Calculated properties

compound; space group; system; functional; quadrupole coupling eQVzz/h of ⁶⁹Ga [MHz]; net spin on the atom (in its Voronoi cell) [electrons]
gallium nitride (GaN); -; Mn–Zn defect pair (Mn_Ga–Zn_Ga), charge -1, spin 2, about Cs symmetry, nucleus: Ga with 4 N at 1.91 to 1.96 Å, 3.17 Å from the atom with the most spin, mean of 2 alike; r2SCAN on HSE06 geometries; -7.73; 0.015
β-Ga2O3; C2/m; F on O's site next to Fe on Ga's site, charge +1, spin 5/2, on the O site with 3 Ga at a mean 1.91 Å and the Ga site with 6 O at a mean 2.00 Å, about C1 symmetry, nucleus: Ga with 4 O at 1.83 to 1.86 Å, 3.35 Å from the atom with the most spin; r2SCAN on HSE06 geometries; 15.1; 0.008